Calculated properties

When a defect pair of a S-on-As substitution and a missing Ga atom (S_As–V_Ga) in zinc-blende GaAs (charge -1, spin 1/2, about Cs symmetry, nucleus: As with 4 Ga at 2.45 to 2.47 Å, 4.16 Å from the atom with the most spin, mean of 2 alike) is calculated with DD-PBE0 on HSE06 geometries (remark: the isotropic part lacks core polarization), the isotropic hyperfine coupling to arsenic-75 is 7.50 MHz and the ⁷⁵As anisotropic hyperfine constant b (A∥ = a + 2b) is 10.3 MHz.